Task: estimate the r2SCAN meta-GGA result for Zr<sub>7</sub>Nb<sub>2</sub>N<sub>9</sub> [Fm-3m].
Answer: B<sub>0</sub> 274 GPa

Q: What does r2SCAN meta-GGA give for Co8Ni [I4/mmm]?
A: The B<sub>0</sub> is 205 GPa.

Task: estimate the r2SCAN meta-GGA result for ScNbSi2O8 [I-4m2].
Answer: B<sub>0</sub> 231 GPa

Q: What does r2SCAN meta-GGA give for Cs<sub>2</sub>SrF<sub>4</sub> [Pbam]?
A: The B<sub>0</sub> is 30 GPa.

Task: estimate the r2SCAN meta-GGA result for V2Pd2N [R-3m].
Answer: B<sub>0</sub> 183 GPa

Task: estimate the DFT-LDA result for RbTiO<sub>2</sub> [R-3m].
Answer: B<sub>0</sub> 137 GPa

Task: estimate the r2SCAN meta-GGA result for ordered Ba<sub>0.2</sub>Sr<sub>0.8</sub>Sc<sub>2</sub>Zr<sub>2</sub>Sb<sub>2</sub>S [I4/m].
Answer: B<sub>0</sub> 75 GPa

Task: estimate the r2SCAN meta-GGA result for YThBeAl<sub>2</sub>Si<sub>3</sub> [P3m1].
Answer: B<sub>0</sub> 96 GPa

Q: What does r²SCAN+rVV10 give for ordered Mg<sub>0.5</sub>Cd<sub>0.5</sub>S [R-3m]?
A: The B<sub>0</sub> is 84 GPa.

Q: What does r2SCAN meta-GGA give for Ti<sub>2</sub>Ta<sub>3</sub>Hg<sub>2</sub>C<sub>4</sub> [P-3m1]?
A: The B<sub>0</sub> is 184 GPa.

Task: estimate the r2SCAN meta-GGA result for MnCo<sub>2</sub> [I4/mmm].
Answer: B<sub>0</sub> 179 GPa

Task: estimate the r²SCAN+U result for CuVWO<sub>6</sub> [R3].
Answer: B<sub>0</sub> 118 GPa